Within r²SCAN, the (110) surface of Ga2VO4 in Imma is found to have an E_surf of 0.91 J m⁻².

Within r²SCAN, BaAuIn2 in Cmcm is found to have a volume of 28.7 Å^3/atom.

Within r²SCAN, MgGaF5 in P-1 is found to have a Wulff-averaged surface energy of 0.569 J m⁻², a Wulff area fraction of the main facet family of 31 %, a particle flatness (Wulff model) of 1.3, a particle elongation (Gibbs–Wulff construction) of 1.25, a Wulff shape sphericity Ψ of 0.89 and a nanoparticle formation energy (size 5 nm) of -3.206 eV atom⁻¹.

zeta-Ti4N3 was studied in r²SCAN, where its formation enthalpy equals -1.72 eV atom⁻¹.

Within GGA-PBEsol, MoCr47C48 in P-62m is found to have a net spin moment of 0.00 μ_B/atom.

Dy3NSe3 in Pnma was studied in r²SCAN+D4, where its bulk modulus K equals 68 GPa.

Within r²SCAN, AgZnGaS3 in Cm is found to have a r2SCAN-calculated ε_inf of 6.05.

The (010) surface of Ag16HgCd7Si8S32 in Cm was studied in r²SCAN (remark: perhaps lowered by a distortion), where its E_surf equals 0.51 J m⁻².

Within r²SCAN+rVV10, Mg4Pt2GaSi in P-6m2 is found to have a volume of 17.1 Å^3/atom.

Zn8GaTi7F48 in R-3 was studied in r²SCAN0, where its mass density equals 3.70 g/cc and its energy relative to the most stable decomposition products equals 34 meV per atom.

Within r²SCAN+rVV10, Al2(CN2)3(01-12) surface in R-3c is found to have an ionization potential (IP) of 6.83 eV.

Ag3PTe4(010) surface in Pmn21 was studied in r²SCAN+rVV10, where its χ (semilocal DFT) equals 4.62 eV and its semilocal ionization energy equals 4.79 eV.

Within r²SCAN, HfTaC(101) surface in Pnma is found to have a work function φ of 3.95 eV.

Within the Wannier-Mott model (on r²SCAN's masses and permittivity), Ga3AlO6 in R-3 is found to have a Wannier-Mott exciton binding energy of 0.248 eV and an exciton Bohr radius (Wannier-Mott model) of 7.8 Å.

Co14Ni in P42/mnm (without spin polarization) was studied in r²SCAN, where its mass density equals 9.60 g/cc, its cohesive energy per atom equals 4.06 eV atom⁻¹ and its DOS(E_F) equals 2.964 per eV per atom.

CdZn4S5 in I-4 was studied in r²SCAN+rVV10, where its formation enthalpy equals -0.93 eV atom⁻¹.

Within r²SCAN+rVV10, MgMnO3 ilmenite is found to have a volume of 9.6 Å^3/atom.

Within r²SCAN, Y5In3 in P63/mcm is found to have a volume of 29.4 Å^3/atom.

ordered Ga0.5Al0.5N in P3m1 was studied in derived from r²SCAN, and from the RPA on the lowest face (on RPBE's orbitals, with r²SCAN's relaxation), where its Griffith fracture toughness (RPA) equals 1.154 MPa √m.

GdPt4In(111) surface in F-43m was studied in r²SCAN, where its E_surf equals 1.41 J m⁻².

Ca26ZnF54 in Fm-3m was studied in r²SCAN, where its volume equals 13.3 Å^3/atom.

Fe4Rh3(01-12) surface in R-3m was studied in r²SCAN, where its work function φ equals 4.12 eV.

Within r²SCAN, Zn4O3S in I-42m is found to have a mass density of 5.27 g/cc, an energy relative to the most stable decomposition products of 67 meV per atom and a cohesive energy per atom of 3.55 eV atom⁻¹.

Within r²SCAN+rVV10, ScAl2B6(0001) surface in P6/mmm is found to have a work function φ of 4.30 eV.

Within r²SCAN, Ca3Al2Ge3 in Pnma is found to have a G-modulus of 44 GPa and a modulus of elasticity in tension of 105 GPa.

LaY3Mn4Si4 in P4mm was studied in r²SCAN, where its E_surf for the lowest-energy termination of the most easily formed face equals 1.32 J m⁻² and its Φ (lowest-energy face, lowest-energy termination) equals 3.14 eV.

Within GGA-PBEsol, YGe3 in Cmcm is found to have a bulk modulus K of 83 GPa.

The (21-30) surface of PrNiZn in P-62m (no spin) was studied in r²SCAN, where its E_surf equals 1.19 J m⁻².

V3WO4(AsO4)4 in P2 was studied in r²SCAN+rVV10, where its mass density equals 4.94 g/cc, its energy relative to the most stable decomposition products equals 15 meV per atom and its cohesive energy per atom equals 5.19 eV atom⁻¹.

Mn6Si2B(10-10) surface in P-62m was studied in r²SCAN, where its E_surf equals 2.10 J m⁻².

χ-phase Ti5Re24 was studied in r²SCAN, where its G-modulus equals 99 GPa and its modulus of elasticity in tension equals 271 GPa.

Ti3AlO(130) surface in Cmcm was studied in RPBE, where its energy of hydrogen adsorption with the revised Perdew–Burke–Ernzerhof (RPBE) functional equals -0.89 eV.